Simulation summary

Calculations on an Y substitutional on Mo in tetragonal strontium molybdate (12.5% Y) with r2SCAN meta-GGA yield a net spin moment of the cell of 3 μB and a largest spin moment on one atom of 0.635 μB. Calculations on a neutral Cu vacancy in Cu3Al (P63/mmc) (24-atom cell, Al-rich) with r2SCAN meta-GGA yield a formation energy of 0.84 eV. With DFT-LDA, we obtain for Pd2Sc3(100) surface (P4/mbm) (10.9 Å film) a work function of 3.87 eV. Calculations on SnCuAg (F-43m) with DFT-LDA yield a density of states within about 0.4 eV of the Fermi level of 0.364 states/eV per atom. Calculations on an In substitutional on Pb in PbPdLa (P31m) (1 in 9) with vdW-DF2 (remark: doubtful: it includes the strain energy of another functional's geometry) yield a substitution energy of -0.19 eV. With WC, we obtain for a H substitutional on N in ε-tricobalt nitride (1 in 6) (remark: doubtful: it includes the strain energy of another functional's geometry) a substitution energy of 0.55 eV. With r2SCAN meta-GGA, we obtain for Ba6O5F (C2/m) a lattice constant a of 6.783 Å, a lattice constant b of 11.75 Å and a lattice constant c of 6.781 Å. Calculations on a Bi substitutional on S (next to 1 Cd and 3 Mg) in Cd4Mg3S4Se3 (P1) (1 in 8) with PET-OMat-S (machine-learned potential) yield a substitution energy of 3.68 eV. Calculations on ZrTiI5Br (Cm) with optB88-vdW (remark: doubtful: the k-mesh, or the interpolation on it, may be too coarse) yield a magnetic moment of 0.10 μB per atom. Calculations on Zn2SrRb2Se4 (C2/m) with DFT (PBEsol) yield a calculated band gap of 1.57 eV. With r2SCAN meta-GGA, we obtain for Pd substituting for Ni in MgNiSn2 (Cmmm) (1 in 9) a substitution energy of -0.83 eV. Calculations on Ca7Ba2(0001) surface (P-31m) (9.7 Å film) with r2SCAN meta-GGA yield a mean distance to the nearest neighbour of 4.006 Å, a distance between the film's outermost nuclei of 6.617 Å and a shortest distance between two atoms of 3.984 Å. With r2SCAN meta-GGA, we obtain for AgSrGe3 (I4mm) a volume of 21.9 Å³ per atom. With HSE06+D3(BJ), we obtain for a Bi substitutional on Te in Nb2CSTe (P3m1) (1 in 7) a calculated gap between filled and empty levels of 0.000 eV. With r²SCAN+rVV10, we obtain for Ge2SbTeSe2 (Pm) a mean distance from Se to its 2 nearest neighbours of 2.575 Å and a mean distance from Te to its 2 nearest neighbours of 2.675 Å. Calculations on Al5GaFe4 (P4/mmm) with DFT (PBEsol) yield a lattice constant a of 2.915 Å, a lattice constant c of 14.40 Å, a density of 5.808 g/cm³, a mean distance to the nearest neighbour of 2.468 Å and a shortest distance between two atoms of 2.387 Å. With r2SCAN meta-GGA, we obtain for Ba3ScTa2O9 (P-3m1) a lattice constant a of 5.814 Å and a lattice constant c of 7.123 Å. Calculations on an Y substitutional on Sr in Ca4Sr4Ba5 (P-1) (1 in 8) with vdW-DF2 yield a density of states within about 0.4 eV of the Fermi level of 1.298 states/eV per atom. With DFT (PBEsol), we obtain for Ni2RuSc5 (I4/mcm) a density of states within about 0.4 eV of the Fermi level of 0.931 states/eV per atom. With ωB97X, we obtain for SrGeN2 (P21/c) a calculated widest gap near the Fermi level of 9.084 eV and a calculated gap between filled and empty levels of 9.084 eV. Calculations on Pb3RhMo12 (Fm-3) with r2SCAN meta-GGA yield a density of 11.64 g/cm³, a mean distance to the nearest neighbour of 2.609 Å, a lattice constant a of 10.23 Å, a mean distance from Rh to its 12 nearest neighbours of 2.770 Å and a mean distance from Pb to its 12 nearest neighbours of 2.890 Å. Calculations on a neutral Ru-site vacancy in RuTi2 (Cmcm) (36-atom cell) with DFT (PBEsol) yield a density of states within about 0.4 eV of the Fermi level of 0.870 states/eV per atom. With r2SCAN meta-GGA, we obtain for the (10-11) surface of Ta5Nb2Ni6 (R-3m) (8.3 Å film) a density of states within about 0.2 eV of the Fermi level of 1.023 states/eV per atom. Calculations on a neutral N-site vacancy (site 3 of 3) in TiHf5C3N3 (P3m1) (36-atom cell) with r2SCAN meta-GGA yield a mean outward shift of the defect site's first shell of neighbours of 0.058 Å and a largest shift of a host atom of 0.078 Å. Calculations on Zr2Sn3S7Se3 (Cm) with rVV10 yield a calculated smallest direct gap of 0.743 eV. Calculations on SnInI3(110) surface (C2/m) (8.6 Å film) with MACE-MPA-0+D3(BJ) (machine-learned potential) yield a surface energy of 0.22 J/m². Calculations on the (100) surface of ScAl2Si (I-4m2) (9.7 Å film) with DFT (PBEsol) yield a surface energy of 1.43 J/m². With rVV10, we obtain for a neutral S vacancy (site 3 of 5) in Hf2Zr2NbS10 (P-3m1) (45-atom cell, from the pure elements) a formation energy of 4.08 eV. With r2SCAN meta-GGA, we obtain for a (001) film of La2Au4Ag3 (about 7 Å thick (on the ordered crystal's own axes), with Pt for the outermost Au) (remark: doubtful) a density of states within about 0.2 eV of the Fermi level of 0.448 states/eV per atom. With HSE06+D3, we obtain for an atomically thin sheet of CdCa2I6 (P-31m) (1 layer) an ionization energy of 7.38 eV. Calculations on GaNi3Ca2Si4 (P-4m2) with r2SCAN meta-GGA yield a density of states within about 0.4 eV of the Fermi level of 0.382 states/eV per atom. Calculations on the (010) surface of Pd2SnP (Pnma) (9.2 Å film) with r2SCAN meta-GGA yield a density of states within about 0.2 eV of the Fermi level of 0.472 states/eV per atom.